First-principles data

When tetragonal Ti2FePd9 intermetallic (#123) is calculated with HSE, the calculated bandgap is 0.0 eV.

We ran GGA-PBEsol on orthorhombic rubidium silver iodide (Rb4AgI5) (#71) (remark: without LO-TO splitting) and found that its highest-frequency Γ mode without LO–TO splitting is 105 cm-1.

We ran EAM (force field) on monoclinic Fe4PtNi3 intermetallic (#12) and found that its arithmetic mean of the Voigt and Reuss shear moduli is 46.15 GPa, its E_Hill is 125.9 GPa, its VRH Poisson's ratio is 0.364, its vL (polycrystal) is 4.480 km/s, its polycrystalline shear wave velocity is 2.072 km/s and its ΘD (elastic) is 308.0 K.

When rocksalt InAs (#225) (at 3 GPa) is calculated with GGA-PBEsol, the density of states within about 0.2 eV of the Fermi energy is 0.539 states/eV per atom and the average band velocity magnitude at EF is 8.688 10⁵ m/s.

When tetragonal HfZrTi6Mn4 intermetallic (#139) (at 20 GPa) is calculated with r²SCAN, the ΔV/V is -10.94 %.

When cubic Au2Al3Zn intermetallic (#224) is calculated with rSCAN, the cell volume per atom is 18 Å3/atom.

We ran SCAN on monoclinic AsSe (#14) and found that its effective mass of electrons is 0.61 m_e.

When AlB2-type CrB2 (P6/mmm) is calculated with LDA, the net spin moment is 0.2 Bohr magnetons per atom.

We ran r²SCAN on orthorhombic strontium titanium nickel arsenide (SrTiNiAs2) (#22) and found that its E − E(I-4m2 ordering) is 63.90 meV/atom.

We ran r²SCAN on trigonal rhodium gallium germanide (Rh2Ga2Ge) (#164) and found that its formation energy from the elements is -0.5 eV atom⁻¹.

We ran TM on AgCo2Cu2Al5 (C2/m) (remark: doubtful: it includes the strain energy of another functional's geometry) and found that its formation energy from the elements is -0.2 eV atom⁻¹.

When trigonal Ga6NP5 (#156) (-1% biaxial strain in the (0001) plane) is calculated with HSE, the calculated smallest valence-to-conduction band gap at the same k-point is 0.388 eV.